- Zr2CO in R-3m, P = 2 GPa: r²SCAN density of states N(E) averaged over approximately EF ± 0.2 eV 0.278 states/eV per atom, average vF 6.733 10⁵ m/s, free-carrier plasma energy averaged over all directions 5.896 eV, ab-plane unscreened plasma frequency 6.765 eV, c-axis Drude plasma frequency 3.573 eV, orientation-averaged ρλ product 12.22 10⁻¹⁶ Ω m²
- Ti2TaSn in Ama2: GGA-PBEsol (remark: doubtful) intrinsic resistivity at 300 K 157 μΩ cm